Relaxed structures from a DFT study of Au on Ga's site at the As core of the Frank partial of vacancy type in GaAs (F-43m)

They can include metastable forms and reference structures, such as a clean host or a free molecule. Learned potentials proposed many of the starting structures, and made any amorphous part.

The defect in the dipole's cell (As308AuGa307), relaxed in r2SCAN:
616
Lattice="21.3215 -21.2769 -1.8854 20.0624 21.2769 1.9412 0 0 16.0337" pbc="T T T"
Ga 10.259 -3.629 -0.053
Ga 23.978 -14.352 0.04
As 24 -11.886 0.042
Ga 26.332 -11.071 0.009
As 26.308 -8.604 0.032
Ga 21.71 -7.76 0.05
Ga 28.543 -7.609 0.017
As 33.069 -7.435 0.043
Ga 7.861 -6.653 0.037
As 21.709 -5.313 0.05
As 28.508 -5.201 0.033
As 14.837 -4.943 0.048
Ga 24.013 -4.553 0.042
As 7.897 -4.189 0.023
Ga 30.549 -3.873 0.046
Ga 3.338 -2.982 0.028
As 24.098 -2.117 0.039
Ga 29.535 -1.693 0.041
Ga 26.36 -1.228 0.024
As 3.473 -0.505 0.042
As 37.705 -0.35 0.048
As 19.104 -18.34 0.089
Ga 21.493 -17.582 0.089
As 21.607 -15.119 0.063
Ga 16.954 -14.098 0.073
As 17.009 -11.632 0.065
Ga 19.358 -10.95 0.06
Ga 12.435 -10.406 0.073
As 19.385 -8.498 0.056
As 12.446 -7.95 0.081
Ga 14.811 -7.382 0.052
Ga 35.272 -6.249 0.06
Ga 17.186 -4.324 0.057
As 35.276 -3.724 0.056
Ga 37.634 -2.845 0.058
As 17.231 -1.901 0.074
Ga 19.55 -1.17 0.063
Ga 12.56 -0.569 0.051
Au 11.293 4.35 0.49
As 12.534 1.845 0.856
Ga 9.454 7.565 1.84
Ga 7.411 3.504 1.91
As 7.396 6.117 1.946
As 9.538 10.041 1.873
Ga 11.692 11.35 1.925
Ga 27.479 -14.317 2.023
As 27.495 -11.809 2.04
Ga 22.838 -11.056 2.05
Ga 29.697 -10.62 2.021
As 29.766 -8.154 2.04
Ga 25.165 -7.785 2.039
As 8.96 -7.573 2.049
As 25.154 -5.329 2.044
As 11.312 -4.478 2.05
Ga 27.407 -4.385 2.036
Ga 13.709 -4.071 2.034
As 4.485 -3.862 2.03
Ga 6.867 -3.203 2.036
As 27.718 -1.953 2.038
As 13.666 -1.65 2.017
Ga 22.992 -1.255 2.048
As 7.122 -0.714 2.028
As 34.062 -0.299 2.042
Ga 4.788 0.294 2.017
Ga 31.869 0.996 2.031
As 22.982 1.174 2.044
Ga 25.291 1.949 2.034
As 4.97 2.792 2.004
As 32.155 3.478 2.022
Ga 34.541 4.034 2.023
As 25.298 4.356 2.023
As 18.508 4.54 2.019
Ga 27.645 4.923 2.02
Ga 20.809 5.306 2.014
As 34.658 6.521 2.01
As 27.728 7.356 2.005
As 14.117 7.722 1.963
As 20.847 7.744 1.997
Ga 30.107 7.86 2.006
Ga 23.163 8.476 1.999
Ga 16.366 8.615 1.985
As 30.129 10.316 1.996
As 23.189 10.917 1.984
As 16.326 11.051 1.968
Ga 25.529 11.594 1.988
Ga 18.627 11.876 1.974
As 25.559 14.038 1.975
As 18.638 14.328 1.961
Ga 20.975 15.099 1.967
As 21.032 17.555 1.958
As 22.676 -18.412 2.098
Ga 17.937 -17.487 2.091
As 25.132 -15.161 2.062
As 18.074 -15.008 2.075
Ga 20.441 -14.279 2.069
As 20.496 -11.814 2.062
As 13.554 -11.336 2.066
Ga 15.907 -10.712 2.069
As 22.852 -8.595 2.052
As 15.925 -8.258 2.065
Ga 18.275 -7.621 2.061
Ga 11.308 -6.965 2.054
Ga 31.893 -6.771 2.05
As 18.293 -5.182 2.061
Ga 20.61 -4.457 2.056
As 31.884 -4.26 2.05
Ga 34.051 -2.925 2.053
As 20.681 -2.018 2.055
Ga 16.064 -1.055 2.052
Ga 38.944 0.458 2.05
As 16.228 1.34 2.064
Ga 18.507 2.113 2.05
Ga 14.038 5.342 2.208
As 11.649 4.91 2.861
As 12.696 1.613 3.338
As 10.845 7.05 3.75
Ga 12.93 8.369 3.948
As 19.958 20.875 3.946
Ga 26.295 -11.057 4.049
As 12.45 -7.935 4.034
Ga 28.522 -7.586 4.041
As 28.498 -5.186 4.046
Ga 3.342 -2.97 4.025
As 17.227 -1.89 4.042
Ga 29.532 -1.695 4.02
Ga 19.547 -1.161 4.043
As 3.481 -0.488 3.997
Ga 1.149 0.393 3.994
As 30.529 0.5 4.04
Ga 35.354 0.521 4.038
As 26.39 1.146 4.05
Ga 21.851 2.019 4.044
Ga 15.04 2.148 4.005
As 8.516 2.59 4.028
As 35.616 3.052 4.031
Ga 3.75 3.638 3.98
As 28.733 4.115 4.044
As 21.903 4.453 4.028
Ga 31.122 4.478 4.038
Ga 24.214 5.19 4.039
As 31.216 6.935 4.016
Ga 33.581 7.481 4.017
As 24.275 7.619 4.003
As 17.46 7.794 4.003
Ga 26.615 8.271 3.988
Ga 19.753 8.594 4.008
As 26.647 10.704 3.986
As 12.902 10.78 3.951
As 19.759 11.038 3.984
Ga 29.021 11.245 3.997
Ga 15.148 11.804 3.969
Ga 22.082 11.792 3.988
As 22.116 14.245 3.974
As 15.152 14.273 3.954
Ga 24.467 14.949 3.982
Ga 17.469 15.139 3.963
As 17.498 17.605 3.952
Ga 19.865 18.399 3.957
As 19.104 -18.341 4.1
Ga 21.493 -17.585 4.102
As 21.59 -15.121 4.082
Ga 23.949 -14.35 4.07
Ga 16.957 -14.103 4.079
As 23.977 -11.885 4.064
As 17.014 -11.636 4.07
Ga 19.365 -10.951 4.071
Ga 12.443 -10.392 4.054
As 26.294 -8.595 4.052
As 19.388 -8.499 4.065
Ga 21.716 -7.764 4.061
As 33.068 -7.441 4.061
Ga 14.81 -7.35 4.065
Ga 7.861 -6.648 4.057
Ga 35.273 -6.25 4.069
As 21.713 -5.316 4.06
As 14.825 -4.902 4.061
Ga 24.018 -4.56 4.054
Ga 17.181 -4.313 4.06
As 7.896 -4.179 4.059
Ga 30.548 -3.874 4.052
As 35.274 -3.725 4.057
Ga 37.632 -2.845 4.066
As 24.097 -2.122 4.056
Ga 26.36 -1.235 4.053
Ga 12.661 -0.728 4.066
As 37.702 -0.349 4.053
Ga 8.217 0.089 4.127
As 19.545 1.271 4.078
As 15.23 4.526 4.119
Ga 17.482 5.365 4.061
Ga 10.261 -3.644 4.157
Ga 10.945 3.098 4.327
As 10.333 -1.219 4.787
Ga 28.606 1.825 4.802
Ga 9.538 7.389 5.835
As 7.357 6.145 5.905
As 9.588 9.922 5.869
Ga 29.716 -10.645 6.003
As 29.775 -8.172 6.027
As 4.461 -3.861 6.036
Ga 4.652 0.328 6.021
Ga 31.928 0.874 6.041
As 22.932 1.165 6.048
Ga 25.213 1.912 6.04
As 4.941 2.811 5.993
As 32.152 3.414 6.03
Ga 7.36 3.593 6.006
Ga 34.526 4.025 6.033
As 25.334 4.34 6.028
Ga 27.667 5.058 6.024
As 34.659 6.513 6.024
As 14.007 7.538 5.957
As 27.715 7.455 6.012
As 20.869 7.736 6.007
Ga 30.111 7.88 6.013
Ga 16.264 8.527 5.994
Ga 23.179 8.48 6.009
As 30.139 10.333 6.003
As 23.197 10.92 5.993
As 16.29 10.99 5.974
Ga 11.682 11.344 5.953
Ga 25.54 11.578 5.998
Ga 18.599 11.847 5.983
As 25.565 14.029 5.988
As 18.626 14.309 5.969
Ga 20.968 15.092 5.974
As 21.033 17.554 5.962
As 22.684 -18.41 6.111
Ga 17.934 -17.484 6.1
As 25.14 -15.158 6.076
As 18.073 -15.004 6.089
Ga 20.439 -14.276 6.09
Ga 27.494 -14.323 6.05
As 20.497 -11.812 6.08
As 27.503 -11.815 6.051
As 13.544 -11.314 6.071
Ga 22.84 -11.053 6.079
Ga 15.904 -10.721 6.07
As 22.853 -8.593 6.07
As 15.924 -8.272 6.059
Ga 25.168 -7.785 6.068
As 8.978 -7.584 6.056
Ga 18.27 -7.622 6.067
Ga 11.36 -7.093 6.066
Ga 31.889 -6.762 6.059
As 25.157 -5.329 6.063
As 18.283 -5.183 6.064
As 11.404 -4.662 6.065
Ga 20.6 -4.46 6.06
Ga 27.414 -4.393 6.063
As 31.882 -4.251 6.059
Ga 13.729 -3.982 6.066
Ga 6.826 -3.18 6.056
Ga 34.065 -2.94 6.062
As 20.646 -2.023 6.059
As 27.737 -1.959 6.055
As 13.832 -1.525 6.079
Ga 22.962 -1.264 6.053
Ga 16.19 -1.024 6.068
As 6.909 -0.651 6.072
As 34.121 -0.329 6.05
Ga 38.95 0.456 6.059
As 16.044 1.379 6.114
Ga 18.383 2.118 6.071
As 18.534 4.54 6.083
Ga 13.909 5.087 6.08
Ga 20.83 5.295 6.05
As 12.121 3.419 6.423
As 10.372 -1.19 7.318
Ga 28.605 1.827 7.275
As 10.711 6.876 7.846
Ga 8.321 0.196 7.945
Ga 12.838 8.223 7.949
As 12.879 10.681 7.95
As 14.835 -4.942 8.047
As 7.911 -4.186 8.035
Ga 10.27 -3.622 7.968
Ga 3.344 -2.967 8.04
Ga 26.354 -1.228 8.041
As 3.482 -0.482 8.047
Ga 1.149 0.394 8.029
As 30.527 0.501 8.04
As 26.389 1.152 8.035
As 19.554 1.261 8.049
As 8.579 2.812 8.027
As 35.616 3.05 8.038
Ga 3.762 3.642 7.999
As 28.732 4.122 8.012
Ga 31.122 4.479 8.017
Ga 24.23 5.188 8.022
As 31.216 6.937 8.016
Ga 33.578 7.496 8.02
As 24.277 7.618 8.017
As 17.455 7.79 7.994
Ga 26.617 8.267 8.035
Ga 19.751 8.588 7.999
As 26.646 10.699 8.012
As 19.756 11.033 7.987
Ga 29.018 11.239 8.007
Ga 15.116 11.768 7.967
Ga 22.08 11.79 7.993
As 22.111 14.243 7.981
As 15.14 14.253 7.961
Ga 24.46 14.949 7.984
Ga 17.46 15.13 7.969
As 17.497 17.602 7.958
Ga 19.869 18.4 7.964
As 19.981 20.878 7.953
As 19.102 -18.339 8.104
Ga 21.489 -17.58 8.108
As 21.607 -15.117 8.095
Ga 23.977 -14.349 8.098
Ga 16.954 -14.095 8.091
As 24.005 -11.885 8.084
As 17.009 -11.628 8.081
Ga 26.342 -11.074 8.093
Ga 19.358 -10.946 8.08
Ga 12.436 -10.405 8.088
As 26.314 -8.609 8.071
As 19.382 -8.494 8.074
As 12.448 -7.949 8.095
Ga 21.709 -7.758 8.071
Ga 28.559 -7.633 8.066
Ga 14.812 -7.379 8.058
As 33.067 -7.444 8.063
Ga 7.866 -6.653 8.052
Ga 35.269 -6.253 8.078
As 21.705 -5.31 8.067
As 28.518 -5.219 8.06
Ga 24.009 -4.553 8.062
Ga 17.183 -4.32 8.072
Ga 30.55 -3.876 8.067
As 35.274 -3.728 8.072
Ga 37.631 -2.847 8.074
As 24.09 -2.116 8.057
As 17.227 -1.899 8.092
Ga 29.533 -1.697 8.058
Ga 19.546 -1.17 8.079
Ga 12.693 -0.59 8.072
As 37.701 -0.351 8.064
Ga 35.354 0.52 8.062
Ga 21.857 2.014 8.055
As 21.927 4.447 8.051
As 15.126 4.531 8.116
Ga 17.4 5.362 8.08
Ga 14.959 2.128 8.221
Ga 10.706 4.374 8.152
As 12.6 1.743 8.842
Ga 9.444 7.579 9.779
As 7.369 6.152 9.945
As 9.535 10.034 9.934
Ga 11.691 11.341 9.948
As 4.493 -3.855 10.04
Ga 6.879 -3.193 10.034
As 7.15 -0.686 10.008
Ga 4.795 0.297 10.025
Ga 31.87 0.996 10.047
As 4.955 2.798 10.017
As 32.155 3.478 10.037
Ga 7.361 3.571 10.019
Ga 34.541 4.035 10.039
As 25.3 4.356 10.046
Ga 27.646 4.922 10.039
Ga 20.821 5.304 10.049
As 34.659 6.521 10.027
As 27.729 7.355 10.023
As 14.087 7.67 9.958
As 20.851 7.742 10.014
Ga 30.109 7.858 10.023
Ga 23.166 8.477 10.016
Ga 16.335 8.597 9.986
As 30.131 10.314 10.012
As 23.192 10.919 10.001
As 16.31 11.036 9.976
Ga 25.532 11.596 10.004
Ga 18.616 11.868 9.986
As 25.564 14.042 9.99
As 18.636 14.324 9.975
Ga 20.975 15.1 9.983
As 21.036 17.559 9.973
As 22.671 -18.415 10.111
Ga 17.937 -17.485 10.109
As 25.175 -15.169 10.103
As 18.073 -15.006 10.095
Ga 27.556 -14.35 10.098
Ga 20.44 -14.278 10.096
As 20.493 -11.813 10.084
As 27.558 -11.836 10.102
As 13.553 -11.335 10.082
Ga 22.836 -11.054 10.081
Ga 15.904 -10.708 10.084
As 22.851 -8.593 10.073
As 15.92 -8.254 10.079
As 29.793 -8.201 10.079
Ga 25.166 -7.782 10.069
As 8.959 -7.581 10.062
Ga 18.27 -7.617 10.079
Ga 11.306 -6.97 10.069
Ga 31.892 -6.781 10.077
As 25.152 -5.327 10.063
As 18.285 -5.177 10.08
As 11.316 -4.486 10.069
Ga 20.603 -4.454 10.074
Ga 27.408 -4.387 10.052
As 31.888 -4.266 10.066
Ga 13.724 -4.117 10.061
Ga 34.051 -2.928 10.07
As 20.672 -2.015 10.076
As 27.716 -1.954 10.051
As 13.69 -1.723 10.059
Ga 22.984 -1.253 10.066
Ga 16.066 -1.071 10.09
As 34.061 -0.299 10.059
Ga 38.941 0.459 10.064
As 22.978 1.175 10.063
As 16.245 1.323 10.107
Ga 25.288 1.949 10.051
Ga 18.515 2.099 10.078
As 18.527 4.529 10.069
Ga 13.989 5.273 10.124
Ga 29.811 -10.692 10.179
As 11.575 4.746 10.51
As 12.761 1.46 11.389
As 10.856 6.883 11.611
Ga 12.889 8.327 11.937
Ga 3.337 -2.984 12.033
Ga 29.535 -1.696 12.035
As 3.468 -0.507 11.991
Ga 1.144 0.389 12.002
Ga 15.036 2.131 12.043
As 8.502 2.536 12.04
As 35.617 3.053 12.048
Ga 3.742 3.629 12.011
As 31.216 6.935 12.033
Ga 33.581 7.481 12.033
As 24.273 7.617 12.021
As 17.44 7.791 12.008
Ga 26.614 8.268 12.005
Ga 19.739 8.588 12.016
As 26.645 10.701 12.002
As 12.882 10.758 11.973
As 19.751 11.035 11.997
Ga 29.02 11.238 12.012
Ga 15.125 11.786 11.974
Ga 22.077 11.791 12.001
As 22.117 14.246 11.989
As 15.148 14.263 11.968
Ga 24.47 14.952 11.995
Ga 17.464 15.133 11.976
As 17.495 17.602 11.966
Ga 19.862 18.397 11.971
As 19.953 20.873 11.957
As 19.106 -18.34 12.117
Ga 21.496 -17.587 12.121
As 21.604 -15.123 12.101
Ga 23.972 -14.358 12.096
Ga 16.952 -14.102 12.096
As 23.99 -11.89 12.084
As 17.008 -11.634 12.087
Ga 26.317 -11.075 12.074
Ga 19.357 -10.949 12.087
Ga 12.44 -10.395 12.07
As 26.305 -8.604 12.07
As 19.383 -8.497 12.081
As 12.448 -7.94 12.051
Ga 21.709 -7.76 12.076
Ga 28.533 -7.589 12.056
Ga 14.81 -7.363 12.093
As 33.09 -7.424 12.08
Ga 7.854 -6.66 12.065
Ga 35.282 -6.242 12.085
As 21.709 -5.313 12.075
As 28.499 -5.188 12.059
As 14.826 -4.922 12.099
Ga 24.013 -4.554 12.068
Ga 17.178 -4.318 12.087
As 7.887 -4.194 12.062
Ga 30.55 -3.876 12.065
As 35.28 -3.72 12.073
Ga 37.635 -2.842 12.082
As 24.096 -2.118 12.071
As 17.223 -1.895 12.082
Ga 19.543 -1.164 12.073
Ga 26.36 -1.233 12.066
Ga 12.674 -0.824 12.126
As 37.704 -0.347 12.069
Ga 8.205 0.051 12.135
As 30.53 0.5 12.057
Ga 35.355 0.522 12.053
As 26.39 1.148 12.065
As 19.547 1.267 12.11
Ga 21.851 2.016 12.069
Ga 10.975 2.951 12.119
As 28.736 4.115 12.062
As 15.139 4.523 12.103
As 21.906 4.45 12.06
Ga 31.124 4.478 12.055
Ga 24.216 5.189 12.063
Ga 17.414 5.358 12.069
Ga 10.252 -3.666 12.177
As 10.318 -1.249 12.813
Ga 28.607 1.825 12.817
Ga 9.932 6.175 13.784
Ga 29.8 -10.651 13.923
As 7.436 5.918 13.936
As 27.565 -11.834 14.044
As 29.783 -8.171 14.043
Ga 4.613 0.275 14.028
As 4.9 2.737 14.002
As 32.154 3.414 14.047
As 25.339 4.339 14.047
Ga 27.67 5.058 14.042
Ga 13.843 5.208 14.034
As 34.656 6.513 14.04
As 27.714 7.454 14.029
As 14.018 7.622 13.966
As 20.855 7.734 14.02
Ga 30.11 7.879 14.031
Ga 23.169 8.475 14.023
Ga 16.279 8.568 14.001
As 9.788 9.768 13.953
As 30.136 10.331 14.021
As 23.188 10.915 14.008
As 16.293 11.017 13.986
Ga 11.637 11.372 13.974
Ga 25.533 11.572 14.012
Ga 18.601 11.856 13.996
As 25.557 14.022 14.003
As 18.627 14.314 13.984
Ga 20.966 15.091 13.989
As 21.029 17.55 13.976
As 22.688 -18.414 14.13
Ga 17.936 -17.485 14.117
As 25.2 -15.172 14.078
As 18.07 -15.005 14.103
Ga 27.597 -14.357 14.05
Ga 20.435 -14.279 14.099
As 20.491 -11.814 14.09
As 13.542 -11.315 14.089
Ga 22.832 -11.052 14.082
Ga 15.902 -10.724 14.091
As 22.85 -8.591 14.079
As 15.923 -8.277 14.086
Ga 25.164 -7.778 14.068
As 8.97 -7.585 14.072
Ga 18.269 -7.626 14.086
Ga 11.355 -7.103 14.084
Ga 31.886 -6.759 14.068
As 25.154 -5.324 14.072
As 18.285 -5.188 14.086
As 11.398 -4.677 14.087
Ga 20.601 -4.462 14.08
Ga 27.41 -4.382 14.068
As 31.883 -4.246 14.075
Ga 13.725 -4.002 14.107
As 4.442 -3.881 14.05
Ga 6.806 -3.216 14.059
Ga 34.066 -2.938 14.078
As 20.651 -2.026 14.081
As 27.74 -1.952 14.065
Ga 22.966 -1.265 14.073
Ga 16.169 -1.022 14.102
As 6.864 -0.714 14.055
As 34.124 -0.328 14.067
Ga 38.954 0.456 14.074
Ga 31.93 0.875 14.057
As 22.936 1.163 14.069
Ga 25.216 1.91 14.059
Ga 18.374 2.12 14.097
Ga 7.319 3.415 14.097
Ga 34.527 4.025 14.051
As 11.538 4.271 14.066
As 18.487 4.544 14.091
Ga 20.797 5.295 14.064
As 13.813 -1.545 14.156
As 16.03 1.386 14.154
As 10.278 -1.201 15.34
Ga 28.608 1.828 15.291
Ga 8.165 0.183 15.964
Ga 1.15 0.391 16.048
As 8.637 2.623 16.015
Ga 3.773 3.622 16.015
As 28.734 4.122 16.03
Ga 31.124 4.479 16.035
Ga 24.223 5.188 16.033
As 10.813 6.84 15.991
As 31.215 6.937 16.034
Ga 33.576 7.495 16.038
As 24.271 7.616 16.032
As 17.441 7.793 16.007
Ga 12.876 8.281 15.983
Ga 19.741 8.583 16.015
As 12.896 10.729 15.963
As 26.641 10.697 16.028
As 19.748 11.03 16.003
Ga 29.013 11.238 16.024
Ga 15.13 11.784 15.994
Ga 22.072 11.782 16.009
As 22.101 14.233 15.997
As 15.15 14.265 15.98
Ga 24.449 14.934 16.001
Ga 17.467 15.137 15.987
As 17.5 17.607 15.975
Ga 19.872 18.401 15.98
As 19.984 20.877 15.968
As 30.529 0.503 16.056
Ga 35.356 0.52 16.079
As 26.393 1.153 16.053
As 19.554 1.262 16.067
Ga 21.857 2.014 16.072
As 35.617 3.05 16.055
As 21.917 4.448 16.056
As 15.004 4.575 16.115
Ga 17.322 5.364 16.075
Ga 26.612 8.266 16.05
Ga 14.927 2.177 16.239
